Calculations on a (100)-oriented surface of orthorhombic Co2VTiSi2 in Pmn21, No. 31 (3.6 Å thin film) with DFT-LDA yield a work function of 4.8 eV. With DFT-LDA, we obtain for a 2D sheet of orthorhombic Ti2N2ClBr in Pmm2, No. 25 (1-layer-thick film) (remark: doubtful) an ionization energy of 6.2 eV. With RPBE, we obtain for a (11-20)-oriented surface of WC-type VN in P-6m2, No. 187 (8.2 Å thin film) a work function of 4.0 eV. When VN (Fm-3m) is measured, the work function is 2.75 eV (thermionic emission). With GFN1-xTB (tight binding), we obtain for AlGa3P4 in P-43m a highest zone-centre vibration of the computed cell of 361.9 cm⁻¹ and an energy of mixing from AlP and GaP in the F-43m structure of -34.49 meV/atom.